Computed values

Within r2SCAN+rVV10, a bilayer of SnSSe (S-Sn-Se from the bottom) on SnSSe (Se-Sn-S from the bottom) in AcB BcA stacking (anion positions in capital letters, lowest atomic plane first) (remark: not checked against measurements) is found to have an energy relative to AcB CaB stacking of 82.72 meV per unit cell and an interlayer gap Δz between the interfacial atomic planes of 3.798 Å. Within rev-vdW-DF2, a bilayer of HfSSe (S-Hf-Se from the bottom) on HfSSe (Se-Hf-S from the bottom) midway between AcB CaB and AcB AbC stacking (anion positions in capital letters, lowest atomic plane first) (remark: not checked against measurements; sensitive to the choice of valence shells) is found to have an energy relative to AcB CaB stacking of 11.98 meV per unit cell and an interlayer gap Δz between the interfacial atomic planes of 3.107 Å.